First-principles data

formula	symmetry	case	method	remark	result
bare AlN(10-10)	-	surface N atom (bonded to 3 Al, and to Ta of the adsorbate; 0.1 Å above the adsorbate-free surface's top heavy atom) beside reacted TaCl5 (split into Cl4Ta (on Al and N) and Cl (on Al)), coverage 1.08 per nm²	r²SCAN on r²SCAN+rVV10 geometries	other products may be lower	ground-state QTAIM charge of N -2.09 e; Bader charge of N with the core hole (hole charge included) -1.64 e
h-BN	P63/mmc	C on B's site next to N on B's site, at the measured lattice, charge -1	DFT-r2SCAN	-	Bader partial charge q on one nitrogen atom lying 1.2 Å from the defect center -1.63 e; Bader partial charge q on one nitrogen atom lying 1.5 Å from the defect center -0.29 e; Bader partial charge q on one nitrogen atom lying 1.8 Å from the defect center -1.58 e; Bader partial charge q on one nitrogen atom lying 1.9 Å from the defect center -1.86 e; Bader partial charge q on one boron atom lying 2.0 Å from the defect center 2.15 e; Bader partial charge q on one boron atom lying 2.2 Å from the defect center 2.22 e